{"compound": "gas-phase dissociative electron attachment e⁻ + RuMeF → RuF + CH3⁻", "method": "ωB97M-V//ωB97X-D3(BJ)", "remark": "not checked against measurements", "thermochemical onset at 0 K [eV]": 2.28}
{"compound": "2H-tungsten diselenide", "system": "H interstitial paired with a H interstitial (H_i–H_i), 2H polytype, at the measured lattice, charge 0, atom: Se with 3 W at 2.50 to 2.52 Å, 2.2 Å from the defect", "method": "HSE06 ΔSCF on r²SCAN geometries", "remark": "such values missed their lab check, which had only other elements", "change in selenium 3d binding energy from its perfect-crystal value [eV]": 0.05}
{"compound": "β-gallium oxide", "system": "Ag replacing Ga (AgGa), Ga site surrounded by 6 O atoms averaging 2.00 Å away, m_tot(q = -1) = 1 μB, m_tot(q = -2) = 0 μB", "method": "hybrid DFT (HSE06)", "remark": "the host also self-traps holes; such energies were too low in their lab check", "vertical photoluminescence energy for hole capture at charge -2 [eV]": 2.12}
{"compound": "bare Cu(111) slab", "system": "RuO4 adsorbed on a full inhibitor layer of methanesulfonic acid (bound by MeSO3H → CH3SO3* + ½ H2; 5.4 per nm²), simulation cell cross-section 1.48 nm²", "method": "transition-state theory on optB88-vdW//r²SCAN+rVV10", "remark": "not checked against measurements; the adsorbed precursor has a lower state, perhaps behind a barrier; the adsorbed precursor is ionized, so this holds only at about one per cell; the inhibitors move aside, over an unknown barrier; the reference layer relaxed to a lower form; with estimated vibrations", "Arrhenius activation energy Ea,des for desorption of the intact molecule, T = 250 °C [eV]": 0.60, "log10 k_des (k_des in s⁻¹) for desorption of the intact molecule at 150 °C": 8.2, "log10 k_des (k_des in s⁻¹) for desorption of the intact molecule at 250 °C": 9.6, "log10 k_des (k_des in s⁻¹) for desorption of the intact molecule at 350 °C": 10.5}
{"compound": "polar o-HfO2 with 6.25% of the cations replaced by Si", "system": "in-plane cell vectors of the polar phase's (111) plane scaled by +1% biaxial strain, own orientation of lowest energy, one special quasi-random Hf30Si2O64 cell", "method": "r²SCAN+rVV10", "mean Bader charge on Si atoms [e]": 3.30, "mean Bader charge on Hf atoms [e]": 2.73, "mean Bader charge on O atoms [e]": -1.38}
{"compound": "SiO2/GaN system (polar GaN orientations)", "system": "N atom (bonded to 4 Ga at 1.92 to 1.98 Å; 0.7 Å into the GaN from the interface at the N face (000-1) of GaN) in a stack", "method": "HSE06 ΔSCF", "remark": "atoms' shifts narrowly missed their lab check; one small model of the interface", "N 1s binding energy shift relative to the average inside the GaN layer [eV]": -0.04}
{"compound": "amorphous Si3N4 with 4.3 NH2 and 4.3 NH per nm²", "system": "reaction Mo(PhEt)2 → Mo(PhEt)* + PhEt (Mo(PhEt)2 = bis(ethylbenzene)molybdenum) at a full inhibitor layer of butanal (bound by butanal → C4H8O*; 0.9 per nm²), 1.16 nm² cell", "method": "r²SCAN+rVV10", "remark": "not checked against measurements; crowded by its periodic images; from a constrained structure, not a true saddle; its edge-sharing tetrahedra may be unusually reactive; one patch of a glass that a learned potential made; the slab has a lower form", "barrier height measured from the adsorbed state [eV]": 1.48}
{"compound": "isolated neutral W–Re atom pair", "system": "lowest-energy state found, with respect to the isolated atoms", "method": "scalar-relativistic LDA", "remark": "not checked against measurements; lacks spin-orbit coupling, which matters here", "E_int at R = 1.1 Å [eV]": 155.8, "E_int at R = 1.2 Å [eV]": 90.42, "E_int at R = 1.3 Å [eV]": 50.56, "E_int at R = 1.4 Å [eV]": 26.16, "E_int at R = 1.5 Å [eV]": 11.36, "E_int at R = 1.6 Å [eV]": 2.554}